[r²SCAN+rVV10] vacuum-separated ZrO2 (100) slab containing 6 cation planes and constructed from the cubic structure (space group Fm-3m), no adsorbates, symmetry imposed (remark: not checked against measurements; keeps its phase only while its symmetry is held): surface energy (mean of both faces) = 2.68 J/m², E_rel (reference: bulk monoclinic P21/c) = 856.8 meV per cation, energy relative to the most stable structure found for this film = 354 meV per cation, unsigned vacuum potential jump ΔV_vac between opposite faces = 0.00 eV
[LDA on r²SCAN+rVV10 geometries] a free-standing (-101) film of 8 cation layers cut from monoclinic (P21/c) HfO2, with 3 H2O taken up on each face per 35 Å² cell (remark: the same calculation in r2SCAN+rVV10 missed its lab check): surface energy (mean of both faces, relative to the crystal and free H2O at 0 K) = -0.67 J/m², adsorption energy per H2O relative to the bare film (negative if favorable) = -1.722 eV
[PBEsol on r²SCAN+rVV10 geometries] a free-standing (111) film of 5 cation layers cut from non-polar orthorhombic (Pbcn) Hf0.5Zr0.5O2, indexed on a 4.9 × 5.7 × 5.2 Å cell, Hf and Zr in alternate planes, bare (remark: not checked against measurements; it may have no barrier to the lower form; only metastable): surface energy (mean of both faces) = 1.30 J/m², E_rel (reference: bulk monoclinic P21/c) = 538.7 meV per cation, unsigned vacuum potential jump ΔV_vac between opposite faces = 0.14 eV